monoclinic Mg<sub>3</sub>Pd<sub>2</sub>Sn<sub>2</sub> (C2/m), 119Sn Mössbauer effect
functional: r2SCAN
isomer shift against CaSnO3 or SnO2 (Sn): 1.85 mm/s
quadrupole splitting (Sn): -1.90 mm/s
field gradient Vzz (Sn): 22.8 ×10²¹ V/m²
field gradient's asymmetry (Sn): 0.18

orthorhombic Rh<sub>6</sub>Zn<sub>5</sub>Sn (Cmmm), 119Sn Mössbauer effect
functional: r2SCAN
isomer shift against CaSnO3 or SnO2 (Sn): 1.27 mm/s
quadrupole splitting (Sn): 0.05 mm/s
field gradient Vzz (Sn): -0.62 ×10²¹ V/m²
field gradient's asymmetry (Sn): 0.59

orthorhombic CuScSnSeS<sub>2</sub> (Cmcm), 119Sn Mössbauer effect
functional: r2SCAN
isomer shift against CaSnO3 or SnO2 (Sn): 4.00 mm/s
quadrupole splitting (Sn): -0.48 mm/s
field gradient Vzz (Sn): 5.72 ×10²¹ V/m²
field gradient's asymmetry (Sn): 0.10

tetragonal Mg<sub>3</sub>In<sub>2</sub>Sn (P4/mmm), 119Sn Mössbauer effect
functional: r2SCAN
isomer shift against CaSnO3 or SnO2 (Sn): 2.44 mm/s
quadrupole splitting (Sn): 0.78 mm/s
field gradient Vzz (Sn): -9.45 ×10²¹ V/m²
field gradient's asymmetry (Sn): 0.00

tetragonal Sc<sub>5</sub>Rh<sub>4</sub>Sn (P4/mmm), 119Sn Mössbauer effect
functional: r2SCAN
isomer shift against CaSnO3 or SnO2 (Sn): 1.98 mm/s
quadrupole splitting (Sn): 1.43 mm/s
field gradient Vzz (Sn): -17.3 ×10²¹ V/m²
field gradient's asymmetry (Sn): 0.00

tetragonal InGa<sub>9</sub>Sn<sub>2</sub> (P4/mmm), 119Sn Mössbauer effect
functional: r2SCAN
isomer shift against CaSnO3 or SnO2 (Sn): 2.64 mm/s
quadrupole splitting (Sn): -0.11 mm/s
field gradient Vzz (Sn): 1.31 ×10²¹ V/m²
field gradient's asymmetry (Sn): 0.00

tetragonal NiPdCuSn (I-4m2), 119Sn Mössbauer effect
functional: r2SCAN
isomer shift against CaSnO3 or SnO2 (Sn): 1.39 mm/s
quadrupole splitting (Sn): 0.44 mm/s
field gradient Vzz (Sn): -5.36 ×10²¹ V/m²
field gradient's asymmetry (Sn): 0.00

tetragonal SrPd<sub>2</sub>Sn<sub>2</sub> (I4/mmm), 119Sn Mössbauer effect
functional: r2SCAN
isomer shift against CaSnO3 or SnO2 (Sn): 1.88 mm/s
quadrupole splitting (Sn): -0.82 mm/s
field gradient Vzz (Sn): 9.92 ×10²¹ V/m²
field gradient's asymmetry (Sn): 0.00

K6SnF12 (R-3), 119Sn Mössbauer spectrum
functional: r2SCAN
isomer shift against CaSnO3 or SnO2 (Sn): -0.26 mm/s
quadrupole splitting (Sn): -0.27 mm/s
field gradient Vzz (Sn): 3.29 ×10²¹ V/m²
field gradient's asymmetry (Sn): 0.00

tetragonal LaAu<sub>5</sub>Ga<sub>2</sub>Sn (P4/mmm), 119Sn Mössbauer effect
functional: r2SCAN
isomer shift against CaSnO3 or SnO2 (Sn): 2.43 mm/s
quadrupole splitting (Sn): 0.24 mm/s
field gradient Vzz (Sn): -2.87 ×10²¹ V/m²
field gradient's asymmetry (Sn): 0.00

tetragonal Mg<sub>3</sub>Ag<sub>2</sub>Sn (P4/mmm), 119Sn Mössbauer effect
functional: r2SCAN
isomer shift against CaSnO3 or SnO2 (Sn): 2.50 mm/s
quadrupole splitting (Sn): 0.55 mm/s
field gradient Vzz (Sn): -6.62 ×10²¹ V/m²
field gradient's asymmetry (Sn): 0.00

Y5Sn3C (P63/mcm), 119Sn Mössbauer spectrum
functional: r2SCAN
isomer shift against CaSnO3 or SnO2 (Sn): 1.86 mm/s
quadrupole splitting (Sn): -1.36 mm/s
field gradient Vzz (Sn): 15.6 ×10²¹ V/m²
field gradient's asymmetry (Sn): 0.55

monoclinic Na<sub>3</sub>LiSn<sub>2</sub>O<sub>6</sub> (C2/m), 119Sn Mössbauer effect
functional: r2SCAN
isomer shift against CaSnO3 or SnO2 (Sn): 0.24 mm/s
quadrupole splitting (Sn): -0.31 mm/s
field gradient Vzz (Sn): 3.66 ×10²¹ V/m²
field gradient's asymmetry (Sn): 0.17

monoclinic Au<sub>3</sub>Sn<sub>2</sub>Sb<sub>2</sub> (C2/m), 119Sn Mössbauer effect
functional: r²SCAN+rVV10
isomer shift against CaSnO3 or SnO2 (Sn): 2.47 mm/s
quadrupole splitting (Sn): -0.80 mm/s
field gradient Vzz (Sn): 9.67 ×10²¹ V/m²
field gradient's asymmetry (Sn): 0.08

monoclinic LiSnF<sub>5</sub> (C2/c), 119Sn Mössbauer effect
functional: r2SCAN
isomer shift against CaSnO3 or SnO2 (Sn): -0.29 mm/s
quadrupole splitting (Sn): -1.48 mm/s
field gradient Vzz (Sn): 17.9 ×10²¹ V/m²
field gradient's asymmetry (Sn): 0.05

trigonal Ba<sub>2</sub>PdSn<sub>6</sub> (P-3m1), 119Sn Mössbauer effect
functional: r2SCAN
isomer shift against CaSnO3 or SnO2 (Sn): 2.36 mm/s
quadrupole splitting (Sn): 0.87 mm/s
field gradient Vzz (Sn): -10.1 ×10²¹ V/m²
field gradient's asymmetry (Sn): 0.48

orthorhombic Sc<sub>4</sub>Al<sub>3</sub>Sn (Pmm2), 119Sn Mössbauer effect
functional: r2SCAN
isomer shift against CaSnO3 or SnO2 (Sn): 1.78 mm/s
quadrupole splitting (Sn): 0.49 mm/s
field gradient Vzz (Sn): -5.79 ×10²¹ V/m²
field gradient's asymmetry (Sn): 0.44

tetragonal BaCuIn<sub>2</sub>Sn (I4mm), 119Sn Mössbauer effect
functional: r2SCAN
isomer shift against CaSnO3 or SnO2 (Sn): 2.09 mm/s
quadrupole splitting (Sn): 0.27 mm/s
field gradient Vzz (Sn): -3.23 ×10²¹ V/m²
field gradient's asymmetry (Sn): 0.00

monoclinic Ca<sub>8</sub>Ir<sub>2</sub>Sn (C2), 119Sn Mössbauer effect
functional: r2SCAN
isomer shift against CaSnO3 or SnO2 (Sn): 2.05 mm/s
quadrupole splitting (Sn): -0.81 mm/s
field gradient Vzz (Sn): 9.01 ×10²¹ V/m²
field gradient's asymmetry (Sn): 0.73

orthorhombic dicalcium stannide, 119Sn Mössbauer effect
functional: r2SCAN
isomer shift against CaSnO3 or SnO2 (Sn): 1.81 mm/s
quadrupole splitting (Sn): -0.19 mm/s
field gradient Vzz (Sn): 2.20 ×10²¹ V/m²
field gradient's asymmetry (Sn): 0.49

TiNbSnC (P63mc), 119Sn Mössbauer spectrum
functional: r2SCAN
isomer shift against CaSnO3 or SnO2 (Sn): 1.99 mm/s
quadrupole splitting (Sn): 2.31 mm/s
field gradient Vzz (Sn): -27.8 ×10²¹ V/m²
field gradient's asymmetry (Sn): 0.00

monoclinic CdSnSbP (Cc), 119Sn Mössbauer effect
functional: r²SCAN+rVV10
isomer shift against CaSnO3 or SnO2 (Sn): 1.82 mm/s
quadrupole splitting (Sn): 0.10 mm/s
field gradient Vzz (Sn): -1.14 ×10²¹ V/m²
field gradient's asymmetry (Sn): 0.53

cubic InAlSn (F-43m), 119Sn Mössbauer effect
functional: r2SCAN
isomer shift against CaSnO3 or SnO2 (Sn): 2.51 mm/s
quadrupole splitting (Sn): 0.00 mm/s

monoclinic SrPb<sub>3</sub>Sn<sub>2</sub>Se<sub>6</sub> (C2/m), 119Sn Mössbauer effect
functional: r²SCAN+rVV10
isomer shift against CaSnO3 or SnO2 (Sn): 3.78 mm/s
quadrupole splitting (Sn): 0.03 mm/s
field gradient Vzz (Sn): -0.28 ×10²¹ V/m²
field gradient's asymmetry (Sn): 0.93

cubic Ra<sub>2</sub>PuSnO<sub>6</sub> (Fm-3m), 119Sn Mössbauer effect
functional: r2SCAN
isomer shift against CaSnO3 or SnO2 (Sn): 0.18 mm/s
quadrupole splitting (Sn): -0.04 mm/s
field gradient Vzz (Sn): 0.47 ×10²¹ V/m²
field gradient's asymmetry (Sn): 0.00

tetragonal La<sub>2</sub>Au<sub>4</sub>Ga<sub>3</sub>Sn (P-4m2), 119Sn Mössbauer effect
functional: r2SCAN
isomer shift against CaSnO3 or SnO2 (Sn): 1.84 mm/s
quadrupole splitting (Sn): 0.89 mm/s
field gradient Vzz (Sn): -10.8 ×10²¹ V/m²
field gradient's asymmetry (Sn): 0.00

triclinic BaAg<sub>2</sub>SnTe<sub>3</sub>Se (P1), 119Sn Mössbauer effect
functional: r²SCAN+rVV10
isomer shift against CaSnO3 or SnO2 (Sn): 1.84 mm/s
quadrupole splitting (Sn): -0.19 mm/s
field gradient Vzz (Sn): 2.10 ×10²¹ V/m²
field gradient's asymmetry (Sn): 0.69

Mg3Pt4Sn (I4/mmm), 119Sn Mössbauer spectrum
functional: r2SCAN
isomer shift against CaSnO3 or SnO2 (Sn): 1.37 mm/s
quadrupole splitting (Sn): -0.01 mm/s

Heusler Rh<sub>2</sub>CuSn, 119Sn Mössbauer effect
functional: r2SCAN
isomer shift against CaSnO3 or SnO2 (Sn): 1.30 mm/s
quadrupole splitting (Sn): 0.00 mm/s

tetragonal NdMgSn (I4/mmm), 119Sn Mössbauer effect
functional: r2SCAN
isomer shift against CaSnO3 or SnO2 (Sn): 1.90 mm/s
quadrupole splitting (Sn): -0.57 mm/s
field gradient Vzz (Sn): 6.89 ×10²¹ V/m²
field gradient's asymmetry (Sn): 0.00

tetragonal SrSnSb (P4/nmm), 119Sn Mössbauer effect
functional: r²SCAN+rVV10
isomer shift against CaSnO3 or SnO2 (Sn): 2.50 mm/s
quadrupole splitting (Sn): 1.53 mm/s
field gradient Vzz (Sn): -18.5 ×10²¹ V/m²
field gradient's asymmetry (Sn): 0.00

Heusler Co<sub>2</sub>NbSn, 119Sn Mössbauer effect
functional: r2SCAN
isomer shift against CaSnO3 or SnO2 (Sn): 1.10 mm/s
quadrupole splitting (Sn): 0.00 mm/s